Simulation summary

| compound | symmetry | case | method | result |
|---|---|---|---|---|
| orthorhombic SnSiO4 | Cmmm | - | AM05 | calculated minimum direct band gap 1.707 eV |
| monoclinic TiSnS4 | Pc | biaxial ε∥ = -1.2%, (001) plane | GGA-PBEsol | distance from Ti to its farthest first-shell neighbor 2.608 Å; strain component in the direction normal to (001) 0.991 % |
| tetragonal In6AlP7 | I-4m2 | - | DFT-LDA | directionally averaged hole effective mass (harmonic mean) 0.160 mₑ |
| cubic Li2CuIn | Fm-3m | - | GGA-PBE | heat of formation -0.1 eV per atom |